Calculated properties

* Sr2CoSbO6 [I4/m]: r2SCAN-L (remark: not the ground state) E<sub>form</sub> -2.13 eV/atom
* LaNiSi [I41md]: PBEsol E<sub>form</sub> -0.73 eV/atom
* orthorhombic NiPd<sub>8</sub>In<sub>5</sub> [#38]: MACE-MPA-0 (machine-learned potential) arithmetic mean of the Voigt and Reuss shear moduli 21.66 GPa, isotropic Young's modulus in the Voigt–Reuss–Hill (VRH) scheme 61.00 GPa, Voigt-Reuss-Hill Poisson ratio ν<sub>VRH</sub> 0.408, longitudinal sound speed in the polycrystalline material 3.672 km/s, transverse acoustic velocity v<sub>T</sub> in polycrystalline form 1.445 km/s, Debye temperature (elastic) 189.7 K
* ZrSeTe [I212121], +0.5% uniaxial strain along [010]: HSE06 a-axis lattice constant 6.362 angstrom, b-axis lattice constant 6.478 angstrom, lattice parameter c 11.32 angstrom, calculated density 4.238 g/cc, mean nearest-neighbour (NN) spacing 2.603 angstrom, shortest Se–X distance (X in the first shell) 2.530 angstrom